{"compound": "orthorhombic K2NaVSe4", "space_group": "Fddd, #70", "method": "r²SCAN+rVV10", "formation enthalpy [eV atom⁻¹]": -1.16}
{"compound": "rhombohedral AgRhS2", "space_group": "R3m, #160", "method": "HSE06 hybrid DFT", "formation enthalpy [eV atom⁻¹]": -0.51}
{"compound": "orthorhombic Ca2TaN3", "space_group": "Cmc21, #36", "method": "r2SCAN meta-GGA", "formation enthalpy [eV atom⁻¹]": -1.48}
{"compound": "RbBaPdTaO6", "space_group": "F-43m", "method": "r²SCAN+rVV10", "formation enthalpy [eV atom⁻¹]": -2.25}
{"compound": "SrMgO2", "space_group": "P4/mmm", "method": "r²SCAN+U", "formation enthalpy [eV atom⁻¹]": -2.74}
{"compound": "rhombohedral InAs", "space_group": "R3m, #160", "method": "HSE06+D3", "formation enthalpy [eV atom⁻¹]": -0.28, "expt.": "InAs (F-43m): formation enthalpy = -13.9 kcal/mol (298 K, hot-zone calorimetry)"}
{"compound": "monoclinic LaSc3Se6", "space_group": "P21/m, #11", "method": "r2SCAN meta-GGA", "formation enthalpy [eV atom⁻¹]": -2.04}
{"compound": "ZnTe", "method": "r2SCAN meta-GGA", "formation enthalpy [eV atom⁻¹]": -0.57, "expt.": "formation enthalpy = -28.5 kcal/mol (298 K)"}
{"compound": "hexagonal Ta4GeC2Sb2", "space_group": "P63/mmc, #194", "method": "r2SCAN meta-GGA", "formation enthalpy [eV atom⁻¹]": -0.42}
{"compound": "rhombohedral BaSr3Te2Se2", "space_group": "R3m, #160", "method": "r2SCAN meta-GGA", "formation enthalpy [eV atom⁻¹]": -2.20}
{"compound": "NaInSe2", "space_group": "R-3m", "method": "r²SCAN+rVV10", "formation enthalpy [eV atom⁻¹]": -1.01}
{"compound": "tetragonal Li2La3AlTa2O12", "space_group": "I41/acd, #142", "method": "HSE06 hybrid DFT", "formation enthalpy [eV atom⁻¹]": -3.20}
{"compound": "rhombohedral LiTaB3", "space_group": "R-3m, #166", "method": "r2SCAN meta-GGA", "formation enthalpy [eV atom⁻¹]": -0.57}
{"compound": "rhombohedral La6Cu7Sb8", "space_group": "R3, #146", "method": "r2SCAN meta-GGA", "formation enthalpy [eV atom⁻¹]": -0.83}
{"compound": "cubic Li2AgAs", "space_group": "F-43m, #216", "method": "r²SCAN+rVV10", "formation enthalpy [eV atom⁻¹]": -0.51}
{"compound": "CaO2", "space_group": "Immm", "system": "no spin", "method": "r2SCAN meta-GGA", "formation enthalpy [eV atom⁻¹]": -2.14, "expt.": "CaO2 (CaC2 type, I4/mmm): formation enthalpy = -157.5 kcal/mol (298 K)"}